Simulation summary

With DFT (PBEsol), we obtain for NbSiC2 in P3m1 (remark: without LO-TO splitting) a highest Γ-point phonon frequency of 713 cm⁻¹.

Calculations on B2 CsCl with DFT-LDA yield a shear modulus (VRH average) of 14.18 GPa, an aggregate Young's modulus Y (VRH) of 35.74 GPa, an elastic stiffness c11 of 44.48 GPa, an elastic stiffness c12 of 15.07 GPa, an elastic stiffness c44 of 13.84 GPa and a Hill-averaged Poisson ratio of 0.261. In experiments on it, the shear modulus is 10 GPa (cubic, 293 K, polycrystal average from single-crystal data), the Young's modulus is 25 GPa (cubic, 293 K, polycrystal average from single-crystal data), the C11 is 36.8 GPa (CsCl structure, 298 K, adiabatic), the C12 is 9.2 GPa (CsCl structure, single crystal, 298 K, adiabatic, ultrasonic), the C44 is 8.17 GPa (CsCl type, single crystal, 286 K, adiabatic) and the Poisson's ratio is 0.27.

With PET-OMAD-S (machine-learned potential), we obtain for delafossite AlCuO2 in R-3m (ε = +1.5% along [11-20], all other strain components zero) a strain energy E_s of 1.949 meV/atom and an applied uniaxial stress (σ > 0 for tension) of 4.129 GPa.

Calculations on tetragonal PtS (P = 12 GPa) with DFT (PBEsol) yield a volume change of -7.233 %.